{"formula": "hexagonal InN", "sg": "P6₃/mmc, No. 194", "xc": "HSE06", "calculated lowest direct bandgap [eV]": 0.418, "expt.": "InN (wurtzite, P63mc): band gap 0.7 eV (298 K, approximate)"}